DFT results

| Formula | Space group | System | Method | Maximum n-type power factor at 300 K (τ = 10 fs) [μW/(cm K²)] | Power factor S²σ at optimal hole doping at 300 K for a relaxation time of 10 fs [μW/(cm K²)] |
|---|---|---|---|---|---|
| Au2BrCl | I4_1md | temperature: 300, doping: 19 | a relaxation time of 10 fs in r²SCAN | 1.8 | 5.9 |
| RbAcO2 | R-3m | temperature: 300, doping: 20 | a relaxation time of 10 fs in r²SCAN with spin-orbit coupling | 2.6 | 16.5 |
| Na3Cu3P2 | R-3m | temperature: 300, doping: 20 | a relaxation time of 10 fs in r²SCAN | 16.8 | 9.8 |
| GaGe2Te | R3m | temperature: 300, doping: 20 | a relaxation time of 10 fs in r²SCAN with spin-orbit coupling | 4.0 | 3.1 |